Simulation summary

DFT (PBEsol) run on In2GeSiO7 (space group Cm), +2% biaxial strain in the (001) plane, other dimensions held (remark: doubtful) finished: E_strained − E_unstrained = 7.883 meV/atom
Tersoff (force field) run on SiO2 (space group Pna2_1), uniaxial [001] strain of -0.75% finished: E_strained − E_unstrained = 0.250 meV/atom, σ_uniaxial (tensile > 0) = -0.682 GPa
DFT (PBEsol) run on LaY5Al2O12 (space group Cm), [001]–[010] shear strain: +1.12% finished: E_strained − E_unstrained = 0.292 meV/atom, stress in shear = 0.627 GPa
PET-OMAD-S+D3(BJ) (machine-learned potential) run on ordered AlP0.5Sb0.5 (space group P3m1), -1.5% strain along [11-20], no Poisson relaxation finished: E_strained − E_unstrained = 1.823 meV/atom, σ_uniaxial (tensile > 0) = -1.642 GPa
PET-OMat-S (machine-learned potential) run on W2C (space group P-31m), (10-10) biaxial strain, ε = +2.4% finished: E_strained − E_unstrained = 22.73 meV/atom, average in-plane stress (σxx + σyy)/2 (tensile > 0) = 11.29 GPa
DFT (PBEsol) run on wurtzite InSb, uniaxial [1-100] strain of -0.75% finished: E_strained − E_unstrained = 0.281 meV/atom, σ_uniaxial (tensile > 0) = -0.389 GPa
r2SCAN meta-GGA run on PbSiGe2 (space group P3m1), -0.75% biaxial strain in the (0001) plane (remark: doubtful: it includes the strain energy of another functional's geometry) finished: E_strained − E_unstrained = -1.151 meV/atom
vdW-DF2 run on PbSnSeTe (space group P4/mmm), (001) biaxial strain, ε = -1% finished: E_strained − E_unstrained = 2.175 meV/atom, average in-plane stress (σxx + σyy)/2 (tensile > 0) = -1.002 GPa
DFT (PBEsol) run on FeNiB2 (space group Pmc2_1), (001) biaxial strain, ε = +2.25% finished: E_strained − E_unstrained = 11.96 meV/atom, average in-plane stress (σxx + σyy)/2 (tensile > 0) = 11.03 GPa
DFT (PBE) run on HfSTe, 2D sheet, +0.5% in-plane biaxial strain finished: E_strained − E_unstrained = 0.430 meV/atom, mean in-plane 2D stress (positive = tensile) = 0.358 N/m
DFT (PBEsol) run on CdZnO2 (space group P3m1), -2.4% biaxial strain in the (0001) plane finished: E_strained − E_unstrained = 7.884 meV/atom, average in-plane stress (σxx + σyy)/2 (tensile > 0) = -3.576 GPa
SevenNet-l3i5 (machine-learned potential) run on 6H-SiC (space group P63mc), +5.4% shear strain between [11-20] and [0001] finished: E_strained − E_unstrained = 10.22 meV/atom, stress in shear = 5.790 GPa
PET-OMAD-S (machine-learned potential) run on Li4NbO4 (space group I4/m), (001)-plane biaxial strain: +1.5%, cell clamped out of plane finished: E_strained − E_unstrained = 2.867 meV/atom, average in-plane stress (σxx + σyy)/2 (tensile > 0) = 2.771 GPa
DFT (PBE) run on ordered Ba0.5Sr0.5Zr0.5Ti0.5O3 (space group Pmm2), uniaxial [001] strain of -1.5% finished: E_strained − E_unstrained = 1.627 meV/atom, σ_uniaxial (tensile > 0) = -2.362 GPa
PET-OMat-S (machine-learned potential) run on Ir3Co7 (space group P3m1), (0001) biaxial strain, ε = -0.5% finished: E_strained − E_unstrained = 0.887 meV/atom, average in-plane stress (σxx + σyy)/2 (tensile > 0) = -2.339 GPa
DFT-LDA run on AlTaO4 (space group Cmmm), +2% biaxial strain in the (100) plane finished: E_strained − E_unstrained = 14.54 meV/atom, average in-plane stress (σxx + σyy)/2 (tensile > 0) = 11.69 GPa